{"compound": "InGaTe2", "space_group": "P63mc", "system": "sheet, 1 layer", "method": "r²SCAN+D3(BJ)", "cleavage energy [J/m²]": 0.24}
{"compound": "cubic Ru2FePb intermetallic", "space_group": "Fm-3m", "method": "DFT-LDA", "net moment [μB per atom]": 1.02}
{"compound": "monoclinic ordered PbSn0.5Ge0.5S2", "space_group": "Pm", "method": "rev-vdW-DF2", "lattice constant a [Å]": 4.291, "lattice constant b [Å]": 4.005, "lattice constant c [Å]": 11.33, "density [g/cm³]": 6.262, "mean distance to the nearest neighbour [Å]": 2.585, "β of the conventional cell [°]": 90.22}
{"compound": "Ta2O5", "space_group": "Cmmm", "system": "N substituting for O (site 3 of 3), 1 in 20", "method": "r²SCAN+D3(BJ)", "theoretical widest gap near the Fermi level [eV]": 1.690, "theoretical gap between filled and empty levels [eV]": 1.690, "measured": "undoped Ta2O5 (orthorhombic): band gap = 4.1 eV"}
{"compound": "trigonal ordered InP0.5As0.5 (11-20) surface", "space_group": "P3m1", "system": "thickness t = 10.7 Å", "method": "HSE03", "theoretical band gap [eV]": 1.45}
{"compound": "monoclinic ordered Cd0.75Hg0.25Se0.25Te0.75", "space_group": "Cm", "method": "PET-OMat-S+D3(BJ) (machine-learned potential)", "bulk modulus [GPa]": 41}
{"compound": "Hf2ZrSnO8", "space_group": "P1", "method": "MACE-MPA-0 (machine-learned potential)", "energy of formation [eV per atom]": -3.16}
{"compound": "orthorhombic BiSI (010) surface", "space_group": "Pnma", "system": "thickness t = 6.2 Å", "method": "DFT (PBEsol)", "surface energy [J/m²]": 0.48}